Calculated properties

dissociative electron capture by CO(OH)$_{2}$ in the gas phase giving HOCO + OH⁻, parent molecule: carbonic acid / PBE0-D3(BJ)//ωB97X-D3(BJ) (remark: not checked against measurements) / thermochemical threshold energy at 0 K: 3.16 eV
AlAs in No. 216, intrinsic-type stacking fault on the (111) plane, under 3% compressive strain along the plane's normal, counting the work against that constant stress / PBEsol on r2SCAN geometries / step in an electron's potential energy across the fault (going towards the cation face): 0.067 eV
fcc Al(111) under a thin melt-quenched SiO2 layer deposited with about 4 extra O atoms per nm², layer of 42 atoms per nm², mean of 2 samples, 111 Å² surface cell / PBEsol + Boltzmann transport (remark: the same calculation in r2SCAN missed its lab check; a learned potential made the layer) / diffuseness 1 - p of electron scattering (share of drift momentum lost, 0 if specular): 0.884 / added resistivity times thickness per surface of a thick film: 7.90 μΩ cm nm
amorphous hydrogenated silicon carbide (a-SiC:H) containing 42 at.% hydrogen (Si$_{40}$C$_{44}$H$_{60}$ model), reaction Si-Si + HCl → Si-Cl + H-Si of one molecule with one Si-Si bond, at one 2.28 Å bond picked for a low transition state, with the attacked Si bonded to 2 C and 2 Si, and the leaving Si to 3 C and 1 Si at angles of 103°, 112° and 117° to the bond / r2SCAN+rVV10 (remark: the glass is a bond-switching model; other bonds change too) / zero-point correction to the transition-state energy (relative to the free gas and the empty glass): -0.02 eV / zero-point correction to the reaction energy (from the free gas and the empty glass): 0.08 eV
amorphous HfO$_{2}$ bearing 6.7 OH groups per square nanometer, surface O atom (bonded to Hf, and to Hf of the adsorbate; level with the adsorbate-free surface's top heavy atom) beside the adsorbed product of the step O-H* + HfCl4 → O-HfCl3* + HCl, coverage 0.84 per nm² / r2SCAN+rVV10 (remark: one small patch, and a learned potential made the glass; the product may have lower forms) / bond length O-Hf: 2.04 Å / bond length O-Hf (to the adsorbate): 1.86 Å
clean GaAs(111)B-(2×2) surface, reaction Ga(CH3)3(g) → Ga(CH3)2* + CH3* (dissociative adsorption) at two atoms of one trimer (bare As and bare As), 1.66 nm² cell / transition-state theory on HSE06-D3(BJ)//r2SCAN+rVV10 (remark: r2SCAN+rVV10 missed its lab check on barriers) / log10 of the rate of crossing the barrier in s⁻¹ (from the gas at 1 Torr, per free site, 400 °C): -6.1 / log10 of the rate of crossing the barrier in s⁻¹ (from the gas at 1 Torr, per free site, 550 °C): -4.9 / log10 of the rate of crossing the barrier in s⁻¹ (from the gas at 1 Torr, per free site, 700 °C): -4.0 / log10 of the rate constant of crossing the barrier in s⁻¹ (from the adsorbed state, 400 °C): 1.1 / log10 of the rate constant of crossing the barrier in s⁻¹ (from the adsorbed state, 550 °C): 3.2 / log10 of the rate constant of crossing the barrier in s⁻¹ (from the adsorbed state, 700 °C): 4.6
SrNi3Ge2 in P63/mmc, r2SCAN structure / LAK / ballistic conductance per area (across the (0001) plane): 0.136 ×10¹⁵ S/m² / ballistic conductance per area (across the (10-10) plane): 0.719 ×10¹⁵ S/m² / ballistic conductance per area (across the (11-20) plane): 0.700 ×10¹⁵ S/m² / ballistic conductance per area (across the (10-11) plane): 0.699 ×10¹⁵ S/m²
cristobalite-like GeSe$_{2}$ in No. 122, boron incorporated on the germanium sublattice, with the pure elements as reservoirs / r2SCAN+rVV10 with HSE06 band edges (remark: not checked against measurements) / formation energy with Fermi level in mid gap: 0.59 eV / most stable charge with Fermi level in mid gap: -1 e
C in Fd-3m, O on C's site, neutral, 2 unpaired electrons / HSE06 (partly with r2SCAN force constants) + T-matrix and Boltzmann transport (remark: the same calculation in r2SCAN missed its lab check; leaves out scattering by the defect's spin or reorientation; from a small supercell, whose images affect the defect strongly) / lattice thermal conductivity at 300 K (1e17 defects/cm³): 2600 W/(m K) / lattice thermal conductivity at 300 K (1e18 defects/cm³): 2490 W/(m K) / lattice thermal conductivity at 300 K (1e19 defects/cm³): 1870 W/(m K) / lattice thermal conductivity at 300 K (1e20 defects/cm³): 890 W/(m K) / lattice thermal conductivity at 300 K (1e21 defects/cm³): 349 W/(m K)
amorphous SiO2 with 4.1 OH per nm², reaction O-H* + Ru(acac)2(CO)2 → O-Ru(acac)(CO)2* + Hacac (Ru(acac)2(CO)2 = bis(acetylacetonato)dicarbonylruthenium) at a full inhibitor layer of acetic acid (bound by AcOH + OH* → C2H3O2* + H2O; 3.4 per nm²), 1.45 nm² cell / rev-vdW-DF2//r2SCAN+rVV10 (remark: not checked against measurements; one patch of a glass that a learned potential made; other bonds change too; the slab has a lower form) / reaction energy (from the separated reactants to the adsorbed products): 0.79 eV / reaction energy (from the separated reactants to the separated products): 0.75 eV
HN(CH$_{3}$)$_{2}$* → N(CH$_{3}$)$_{2}$* + H* step on the Si-terminated RhSi(011) slab (MnP prototype, axes b < a < c) / optB88-vdW//rev-vdW-DF2 (remark: not checked against measurements) / reaction energy (each species adsorbed separately): 0.11 eV
low-density a-InGaZnO$_{4}$ (ρ = 5.53 g/cm³), In atom (neighbours O at 2.07, 2.09, 2.22, 2.32, 2.35 and 2.39 Å; nearest metal Ga at 2.91 Å; 3.73 Å from the defect) at interstitial H (charge 0; as H on metal; nearest metals Zn at 1.8 Å, Zn at 1.8 Å, Zn at 3.4 Å, Zn at 3.4 Å and Ga at 3.5 Å) / LAK on r2SCAN geometries (remark: a learned potential made the glass; the isotropic part lacks core polarization; this form is never the stable one in HSE06) / isotropic ¹¹⁵In hyperfine coupling: -21.7 MHz / principal ¹¹⁵In hyperfine value (smallest in size): -21.2 MHz / principal ¹¹⁵In hyperfine value (middle in size): -21.9 MHz / principal ¹¹⁵In hyperfine value (largest in size): -22.0 MHz
gaseous V(NHMe)4 / PBE0-D3(BJ) / dipole moment: 0.00 D / HOMO energy: -5.99 eV / calculated HOMO-LUMO gap: 5.30 eV / zero-point energy: 566.0 kJ/mol / standard entropy at 298 K: 500 J/(mol K) / harmonic wavenumber of the strongest infrared band: 2994 cm-1
V_Te in free-standing monolayer GaTe / r2SCAN+rVV10 (remark: such values missed their lab check) / transition level above valence band (+2/+1): -0.28 eV / transition level below conduction band (+2/+1): 2.12 eV / transition level relative to the vacuum level (+2/+1): -5.81 eV / transition level above valence band (+1/0): -0.02 eV / transition level below conduction band (+1/0): 1.87 eV / transition level relative to the vacuum level (+1/0): -5.56 eV
7 at.% F-doped silica glass (SiOF) modeled as Si$_{36}$F$_{8}$O$_{68}$, one triplet O2 molecule, at one cell's bottleneck, in a ring of 8 Si and 8 O atoms, centred 2.46 Å from the nearest atom of the undisturbed glass, closest contact O to O 2.63 Å / PBE0-D3(BJ) on r2SCAN+rVV10 geometries (remark: not checked against measurements; the glass is a bond-switching model; the search can miss sites where the gas takes an electron or reacts; the top is approximate, as no saddle converged) / barrier to permeation (highest point of the easiest path through the glass, relative to the free gas): 0.27 eV / barrier to diffusion (highest point of the easiest path through the glass, relative to the lowest site): 0.48 eV
HfSiO4 in I41/amd, N on O's site, charge 0, spin 1/2, about Cs symmetry, nucleus: O with 1 Si at 1.62 Å and 2 Hf at 2.11 to 2.28 Å, 2.85 Å from the atom with the most spin, mean of 2 alike / HSE / principal ¹⁷O hyperfine value (smallest in size): -0.70 MHz / principal ¹⁷O hyperfine value (middle in size): -0.79 MHz / principal ¹⁷O hyperfine value (largest in size): -5.84 MHz / core-polarization part of the isotropic ¹⁷O hyperfine coupling: 1.12 MHz
gas-phase ligand exchange Ti(CH3CH(CH3)O)4 + AlH3 → TiH(CH3CH(CH3)O)3 + AlH2(CH3CH(CH3)O) / r2SCAN-D4//ωB97X-D3(BJ) (remark: not checked against measurements) / reaction enthalpy at 298 K: 16.4 kJ/mol
bond scission in a free Ir(OAc)$_{2}$ molecule to form Ir(OAc) and OAc / ωB97M-V//ωB97X-D3(BJ) (remark: not checked against measurements; a ground state's spin is unsure) / bond dissociation energy at 0 K: 5.12 eV
CHNH$_{2}$* → CNH$_{2}$* + H* on Ru/Si-terminated RuSi(110) with the CsCl structure / rev-vdW-DF2 (remark: not checked against measurements) / reaction energy (each species adsorbed separately): 0.06 eV
perovskite-type CaHfO$_{3}$, (001) film at 0% biaxial strain, space group Pnma / HSE06 on r2SCAN+rVV10 geometries (remark: not checked against measurements; functionals give different space groups) / calculated band gap: 6.17 eV
the aqueous cleavage of the Si-O bond of Si(CH=CH2)(OH)2-OSiH3 (a cluster model of a low-k film or a silane's monolayer) by water (helped by H3PO4), 3 further explicit waters, etchant at 1 mol/L, an alternative to the lowest path found, direct path with no adduct / PBE0-D3(BJ)/SMD//B3LYP-D4 (remark: this method missed its lab check) / Gibbs energy barrier at 25 °C (largest rise from the reactants or any minimum reached first): 91.7 kJ/mol
ZrO$_{2}$:(Gd,F) in the polar Pca2₁ phase, 6.25% cation-site Gd and 3.12% anion-site F, stress-free, one quasi-random Zr30Gd2O62F2 cell, single domain, axis 1 the long one and 3 along the polarization as counted from fluorite / HSE (remark: not checked against measurements) / elastic constant C11: 328 GPa / elastic constant C22: 389 GPa / elastic constant C33: 387 GPa / elastic constant C23: 130 GPa / elastic constant C13: 98 GPa / elastic constant C12: 129 GPa
oxidation by aqueous peracetic acid (PAA) of the Ge–Ge bond in germanium modeled as a GeH(GeH$_{3}$)$_{2}$–GeH$_{3}$ cluster, 3 further explicit waters, etchant at 1 mol/L, one-step oxidation / B3LYP-D4/C-PCM (remark: this method missed its lab check; B3LYP-D4 and ωB97M-V disagree, so the saddle may be misplaced; ωB97M-V's barriers for Ge and SiGe are far above those from measured etch rates) / Gibbs energy rise at 25 °C (between the two points that set ωB97M-V's barrier): 114.9 kJ/mol
H$_{2}$O* dissociation to OH* + H* at the (110) surface of molybdenum / RPBE//rev-vdW-DF2 (remark: not checked against measurements) / reaction energy (each species adsorbed separately): -1.17 eV